First-principles data

the alpha-elemental gallium (001) surface (film thickness 7.0 Å) was studied in PBE, where its DOS near EF (about ±0.2 eV) equals 0.406 states/eV per atom.